HSE06 gives Mg<sub>3</sub>Fr<sub>2</sub>H<sub>8</sub> [C2/m] a calculated minimum direct energy gap of 3.64 eV, a calculated band gap including spin-orbit coupling of 3.31 eV and a calculated min. direct gap (incl. SOC) of 3.58 eV.

r²SCAN gives Ba<sub>3</sub>As<sub>2</sub>O<sub>6</sub> [P-1] a calculated minimum direct energy gap of 3.87 eV.

HSE06 gives CrMgON [P4/mmm] a calculated minimum direct energy gap of 1.03 eV.

HSE06 gives C13H13AgN4O3S [P-1] a calculated minimum direct energy gap of 3.00 eV and a calculated band gap including spin-orbit coupling of 2.93 eV.

HSE06 gives AgC<sub>2</sub>S<sub>2</sub>O<sub>6</sub>F<sub>6</sub> [P-1] a calculated minimum direct energy gap of 2.23 eV.

HSE06 gives Cs2MnW3O12 [R-3m] a calculated minimum direct energy gap of 3.03 eV and a calculated band gap including spin-orbit coupling of 2.77 eV.

HSE06 predicts that LaTlSe<sub>2</sub> [P6<sub>3</sub>/mmc] has a calculated minimum direct energy gap of 2.80 eV, a calculated band gap including spin-orbit coupling of 2.16 eV and a calculated min. direct gap (incl. SOC) of 2.77 eV.

HSE06 gives Am<sub>3</sub>GaO<sub>6</sub> [Cmc2<sub>1</sub>] a calculated minimum direct energy gap of 2.78 eV.

HSE06 gives Ag6Br5F [P3m1] a calculated minimum direct energy gap of 1.75 eV and a calculated band gap including spin-orbit coupling of 1.70 eV.

r²SCAN predicts that Sc<sub>3</sub>NaCs<sub>2</sub>F<sub>12</sub> [R-3m] has a calculated minimum direct energy gap of 7.07 eV.

HSE06 predicts that AuPF<sub>6</sub> [Fm-3m] has a calculated minimum direct energy gap of 3.43 eV, a calculated band gap including spin-orbit coupling of 2.99 eV and a calculated min. direct gap (incl. SOC) of 3.00 eV.

HSE06 gives Be<sub>2</sub>MgSrH<sub>8</sub> [P-3] a calculated minimum direct energy gap of 5.79 eV and a calculated band gap including spin-orbit coupling of 5.34 eV.